SevenNet-0 (machine-learned potential) run on Ti2TaNbN4 in Pmm2 finished: lowest Γ-point phonon frequency excluding acoustic modes (imaginary reported as negative) = 50.54 1/cm
LDA run on BN in F-43m, +1.5% uniaxial strain along [111] finished: lowest Γ-point phonon frequency excluding acoustic modes (imaginary reported as negative) = 1031 1/cm